Simulation summary

According to r²SCAN, a C49-TiSi2/Si(111) Schottky contact, with S segregation has a γ_int of 1.02 J/m2.
At the r²SCAN level, NiSi on ZnS(001) shows a γ_int of 1.54 J/m2.